Computed values

When cubic YCuAgAl (space group #216) is calculated with r2SCAN meta-GGA, the L* is 78, the redness (a*) is -8, the b* (CIELAB color) is 7 and the C* is 11.
When BiAs (space group Fm-3m) is calculated with r2SCAN+rVV10, the L* is 98, the redness (a*) is 0.00, the b* (CIELAB color) is 0.00 and the C* is 0.00.
When monoclinic CoAuSe₄ (space group #10) is calculated with r2SCAN meta-GGA, the L* is 76, the redness (a*) is -1, the b* (CIELAB color) is 3 and the C* is 4.
We ran r2SCAN meta-GGA on monoclinic Ba₂Mg₂Pd (space group #15) and found that its L* is 79, its redness (a*) is -1, its b* (CIELAB color) is 6 and its C* is 6.
When rhombohedral YPtAuZn (space group #160) is calculated with r2SCAN meta-GGA, the L* is 80, the redness (a*) is 6, the b* (CIELAB color) is 10 and the C* is 12.
We ran r2SCAN meta-GGA on MoRhPt2 (space group I-4m2) and found that its L* is 87, its redness (a*) is 1, its b* (CIELAB color) is 0.00 and its C* is 1.
When orthorhombic thulium tritelluride (space group #63) is calculated with r2SCAN+rVV10, the L* is 76, the redness (a*) is 9, the b* (CIELAB color) is 28 and the C* is 29.
We ran r2SCAN+rVV10 on trigonal CuTa₂S₄ (space group #156) and found that its L* is 65, its redness (a*) is 1, its b* (CIELAB color) is 2 and its C* is 2.
When YAg3 (space group Pm-3n) is calculated with r2SCAN meta-GGA, the L* is 84, the redness (a*) is 0.00, the b* (CIELAB color) is 6 and the C* is 6.
When tetragonal Ba₂CaPt₄Bi₃ (space group #115) is calculated with r2SCAN+rVV10, the L* is 74, the redness (a*) is 3, the b* (CIELAB color) is 6 and the C* is 7.
When orthorhombic Nb₂PdIn (space group #51) is calculated with r2SCAN meta-GGA, the L* is 79, the redness (a*) is 1, the b* (CIELAB color) is 0.00 and the C* is 1.
When C11b Zr₂Pd is calculated with r2SCAN meta-GGA, the L* is 83, the redness (a*) is 1, the b* (CIELAB color) is 2 and the C* is 2.
When orthorhombic ScHf₂Cu₄Si₄ (space group #71) is calculated with r2SCAN meta-GGA, the L* is 76, the redness (a*) is 1, the b* (CIELAB color) is 0.00 and the C* is 1.
We ran r2SCAN meta-GGA on tetragonal Zr₄CrZn₃ (space group #123) and found that its L* is 77, its redness (a*) is 1, its b* (CIELAB color) is 0.00 and its C* is 1.
We ran r2SCAN meta-GGA on Y3Pd4As4 (space group Immm) and found that its L* is 73, its redness (a*) is -6, its b* (CIELAB color) is 3 and its C* is 7.
We ran r2SCAN meta-GGA on tetragonal Ba₅Mg₄Au₄ (space group #87) and found that its L* is 82, its redness (a*) is 1, its b* (CIELAB color) is 3 and its C* is 3.
We ran r2SCAN meta-GGA on orthorhombic La₃Pd₂Sn₇ (space group #65) and found that its L* is 79, its redness (a*) is 1, its b* (CIELAB color) is 0.00 and its C* is 1.
When cubic YPd₄Ag (space group #216) is calculated with r2SCAN meta-GGA, the L* is 80, the redness (a*) is 0.00, the b* (CIELAB color) is -2 and the C* is 2.
We ran r2SCAN meta-GGA on tetragonal Ta₂Co₂Pd (space group #127) and found that its L* is 77, its redness (a*) is 2, its b* (CIELAB color) is -1 and its C* is 2.
When monoclinic Ba₂Pd₆BiSb (space group #12) is calculated with r2SCAN+rVV10, the L* is 75, the redness (a*) is 2, the b* (CIELAB color) is -1 and the C* is 2.
We ran r2SCAN meta-GGA on orthorhombic Pd₃Pt₂Zn (space group #65) and found that its L* is 87, its redness (a*) is 1, its b* (CIELAB color) is 4 and its C* is 4.
When monoclinic MgPdAu₄ (space group #12) is calculated with r2SCAN meta-GGA, the L* is 80, the redness (a*) is 4, the b* (CIELAB color) is 6 and the C* is 7.
We ran r2SCAN meta-GGA on monoclinic Ba₂CuAgAu₆ (space group #12) and found that its L* is 78, its redness (a*) is 1, its b* (CIELAB color) is 7 and its C* is 7.
We ran r2SCAN meta-GGA on orthorhombic Ag₆Au₅Zn (space group #71) and found that its L* is 93, its redness (a*) is -1, its b* (CIELAB color) is 22 and its C* is 22.
When hexagonal Ca₃Zn₄P₂ (space group #189) is calculated with r2SCAN meta-GGA, the L* is 76, the redness (a*) is 7, the b* (CIELAB color) is 1 and the C* is 7.
When hexagonal erbium (space group #194) is calculated with r2SCAN meta-GGA, the L* is 78, the redness (a*) is -2, the b* (CIELAB color) is 0.00 and the C* is 2.
We ran r2SCAN meta-GGA on Sr2AuSn (space group P4/mmm) and found that its L* is 75, its redness (a*) is 11, its b* (CIELAB color) is 9 and its C* is 14.
When tetragonal Ti₂NbFe (space group #123) is calculated with r2SCAN meta-GGA, the L* is 80, the redness (a*) is 1, the b* (CIELAB color) is 3 and the C* is 3.
We ran r2SCAN meta-GGA on ZnGa6Al (space group C2/m) and found that its L* is 94, its redness (a*) is 1, its b* (CIELAB color) is -1 and its C* is 1.
We ran r2SCAN meta-GGA on hexagonal DyZnGa (space group #194) and found that its L* is 73, its redness (a*) is 6, its b* (CIELAB color) is 10 and its C* is 11.
We ran r2SCAN meta-GGA on Ni2GeP (space group Pnma) and found that its L* is 80, its redness (a*) is 1, its b* (CIELAB color) is 7 and its C* is 7.
We ran r2SCAN+rVV10 on monoclinic Y₆SbSe₅ (space group #12) and found that its L* is 55, its redness (a*) is 35, its b* (CIELAB color) is 13 and its C* is 37.